MgSe2SiTe2Tl2 [C2] | DFT (r2SCAN) | conduction-band effective mass: 0.34 m_e
ordered Tl2S0.5Se0.5 [P-1] | DFT (r2SCAN) | volume: 33 Å³ per atom
ordered AlP0.25As0.375Sb0.375 [Cm], neutral vacant As site (Va_As) (site 2 of 3), 32-atom supercell | AM05 | computed energy separation between the highest filled and lowest empty states: 0.000 eV
Pd2SbZr [P63/mmc], neutral vacant Pd site (Va_Pd), 32-atom supercell | DFT (PBEsol) | N(E) within ~0.4 eV of E_F: 0.505 states/eV per atom
Au2IrMg3 [P4/mmm], (110)-oriented surface, thickness t = 6.6 Å | HSE03 (remark: doubtful) | N(E) within ~0.2 eV of E_F: 0.281 states/eV per atom
α-triniobium octabromide, 2D slab, 1L | HSE06+D3(BJ) | work function: 4.5 eV
MgCdTe2 [R3m], (11-20) surface, 11.4 Å film | DFT (r2SCAN) | electron affinity χ: 3.5 eV
γ-potassium carbonate | HISS | computed largest eigenvalue gap in the neighborhood of the Fermi level: 6.732 eV | computed energy separation between the highest filled and lowest empty states: 6.732 eV
Nb2Mo2O11 [R-3m], sheet, 2 layers | HSE06+D3 | computed E_gap: 3.7 eV
NiO2 (nickel dioxide) [P63mc], 2D slab, number of layers: 4 | r²SCAN+D3(BJ) | ionization potential (IP): 8.5 eV
ordered Ba0.5Ca1.5AuO2Cl [Pm] | DFT (PBEsol) | formation energy: -2.1 eV atom⁻¹
Al4IrPd3 [R3], In at the Al position (In_Al) (next to 6 Al, 2 Ir and 5 Pd), 1 of 16 replaced | PET-OMat-S (machine-learned potential) | energy of substitution: 1.4 eV
MoSe4V [Pmma], neutral Se-on-vanadium antisite defect (Se_V), 24-atom supercell, elemental reference states | hybrid DFT (HSE06) (remark: doubtful: it includes the strain energy of another functional's geometry) | formation energy E_f: 4.7 eV
BaSi2Zn2 [I4/mmm], (100)-oriented surface, thickness t = 8.9 Å | PET-OMAD-S (machine-learned potential) | E_surf: 0.8 J/m2
Ga2Mn2Si [P-3m1], (0001)-oriented surface, thickness t = 5.0 Å | DFT (r2SCAN) | computed E_gap: 0.0 eV
Mg5Pt2 [C2/c], (001)-oriented surface, thickness t = 11.2 Å | hybrid DFT (HSE06) | work function: 3.8 eV
CuFe2HfZr [Cc] | DFT (PBEsol) | volume: 15 Å³ per atom
Li2NbVSe4 [P-6m2] | DFT (r2SCAN) | direction-averaged hole mass m_h (harmonic mean): 0.938 m_e
rock-salt GaTe [Fm-3m], Bi substituting for Ga, 1 in 27 | DFT (PBEsol) (remark: doubtful) | energy of substitution: 0.6 eV
AsGaInN [R3m], (11-20)-oriented surface, thickness t = 3.7 Å | r²SCAN+D3(BJ) | electron affinity χ: 3.7 eV
Ga2MgPtSr [Imm2], (100)-oriented surface, thickness t = 6.5 Å | DFT (r2SCAN) | work function: 3.5 eV
Ta3W4Mo2 [P-3m1] | MACE-MPA-0 (machine-learned potential) | minimum optical phonon frequency ω_min at the Γ point (imaginary modes negative): 103.6 cm^-1
AgAu4In [C2] | BLYP (remark: doubtful: it includes the strain energy of another functional's geometry) | mixing energy relative to Ag5In and Au5In in the R32 structure: -33.29 meV per atom
As3Bi2La8PTe2 [C2/m] | hybrid DFT (HSE06) | volume: 32 Å³ per atom